| Compound | Symmetry | System | Functional | Result |
|---|---|---|---|---|
| InGa3Se2S2 | P3m1 | -2.25% biaxial strain in the (0001) plane, other dimensions held | PBE+D3(BJ) | mean distance to the nearest neighbour 2.440 Å; shortest distance from Ga to its first shell of neighbours 2.370 Å; longest distance from Ga to its first shell of neighbours 2.605 Å |
| ordered Ge0.875Si0.125 | Amm2, No. 38 | [001], [100] shear strain component = +2.25% | PBE | mean distance to the nearest neighbour 2.461 Å; shortest distance from Si to its first shell of neighbours 2.447 Å; longest distance from Si to its first shell of neighbours 2.474 Å |